Calculated properties

1. Cu<sub>4</sub>CdCaO<sub>6</sub> [Pmm2, #25], -3% biaxial strain in the (100) plane: OFR2 density of states N(E) averaged over approximately E<sub>F</sub> ± 0.4 eV 0.289 states/eV per atom
2. Hf3Rh6Zn2Ga [Immm], at 15 GPa: PBEsol density of states N(E) averaged over approximately E<sub>F</sub> ± 0.4 eV 0.411 states/eV per atom
3. Sc<sub>2</sub>C (discandium carbide) [R-3m, #166]: r2SCAN density of states N(E) averaged over approximately E<sub>F</sub> ± 0.4 eV 0.618 states/eV per atom, ω<sub>max</sub>(Γ) of the simulation cell 592.2 cm-1
4. SnCu<sub>2</sub>Rh [C2/m, #12]: HSE06 density of states N(E) averaged over approximately E<sub>F</sub> ± 0.4 eV 0.389 states/eV per atom
5. Zn<sub>2</sub>AuY<sub>3</sub> [P-3m1, #164]: PBEsol+U density of states N(E) averaged over approximately E<sub>F</sub> ± 0.4 eV 0.820 states/eV per atom
6. W<sub>4</sub>La<sub>2</sub>SiGe<sub>3</sub>C<sub>2</sub> [I4mm, #107], +0.8% uniaxial strain along [110]: PBEsol density of states N(E) averaged over approximately E<sub>F</sub> ± 0.4 eV 0.454 states/eV per atom, energy relative to the unstrained structure 1.225 meV per atom, σ (uniaxial, tension positive) 3.025 GPa
7. B2 RuSc [Pm-3m, #221]: LDA density of states N(E) averaged over approximately E<sub>F</sub> ± 0.4 eV 0.876 states/eV per atom
8. GeTe<sub>2</sub> (germanium ditelluride) [P2<sub>1</sub>/c, #14], at 6 GPa: HSE06+D3(BJ) density of states N(E) averaged over approximately E<sub>F</sub> ± 0.4 eV 0.179 states/eV per atom
9. Hf<sub>3</sub>P<sub>4</sub> [I-43d, #220]: LDA density of states N(E) averaged over approximately E<sub>F</sub> ± 0.4 eV 0.205 states/eV per atom
10. MgMo2Se4 [Fd-3m]: PBEsol (remark: not the ground state) density of states N(E) averaged over approximately E<sub>F</sub> ± 0.4 eV 0.509 states/eV per atom, electron spin polarization in an energy window around E<sub>F</sub> 16.98 %, G<sub>VRH</sub> 16.98 GPa, Hill-averaged Young's modulus 46.67 GPa, C11 78.11 GPa, C12 53.70 GPa
11. Fe<sub>2</sub>RbAs<sub>2</sub> [I4/mmm, #139]: r2SCAN density of states N(E) averaged over approximately E<sub>F</sub> ± 0.4 eV 0.556 states/eV per atom, electron spin polarization in an energy window around E<sub>F</sub> 24.50 %, ω<sub>max</sub>(Γ) of the simulation cell 323.6 cm-1, largest atomic spin magnetic moment 1.828 μ_B
12. Zn<sub>4</sub>Mn<sub>2</sub>MgO<sub>7</sub> [R3m, #160]: SOGGA (remark: not the ground state) density of states N(E) averaged over approximately E<sub>F</sub> ± 0.4 eV 0.095 states/eV per atom, electron spin polarization in an energy window around E<sub>F</sub> 79.20 %, largest atomic spin magnetic moment 4.309 μ_B